First-principles data

Compound & Space group & Functional & Result \\
\hline
AuPt2Zn3Zr3 & P-62m & r2SCAN & field gradient Vzz (Zr) 4.42 ×10²¹ V/m²; field gradient's asymmetry (Zr) 0.48; quadrupole coupling size (Zr) 18.8 MHz; highest NQR line (Zr) 5.42 MHz; field gradient Vzz (Zn) 2.61 ×10²¹ V/m²; field gradient's asymmetry (Zn) 0.84 \\
scandium tungstate (Sc2W3O12) & P2/c & r2SCAN & mean Bader charge (Sc) 2.18 e; mean Bader charge (W) 3.11 e; mean Bader charge (O) -1.14 e \\
CuPd3Y3 & Imm2 & r2SCAN & states at the Fermi level per eV per atom of its element (Y 4d) 0.63; states at the Fermi level per eV per atom of its element (Pd 4d) 0.10; states at the Fermi level per eV per atom of its element (Cu 3d) 0.063 \\
Rb2Co2NpS4 & C2/m & r2SCAN & band centre from the Fermi level (filled shells, Np 5f) -0.74 eV; electrons per atom (filled shells, S 3p) 4.9; band centre from the Fermi level (filled shells, S 3p) -3.76 eV \\
Ag4AlSr2Zn3 & P-4m2 & r2SCAN & mean Bader basin volume (Sr) 19.9 Å³; mean Bader basin volume (Ag) 26.3 Å³; mean Bader basin volume (Zn) 18.9 Å³; mean Bader basin volume (Al) 15.9 Å³ \\
MnPt5Sn & P4/mmm & r2SCAN & resistivity times mean free path along worst axis 17.9 ×10⁻¹⁶ Ω m²; spin polarisation of current 34 % \\
Sr2BiAlO6 & P21/c & r2SCAN & energy above hull 21 meV/atom; cohesive energy 5.14 eV/atom; density 6.72 g/cm³; formation energy with spin-orbit coupling -2.438 eV/atom \\
LaLuNi2Si4 & Amm2 & r2SCAN & nearest neighbours (Ni–Si) 2.21 Å; nearest neighbours (Lu–Si) 3.03 Å; nearest neighbours (La–Si) 3.07 Å \\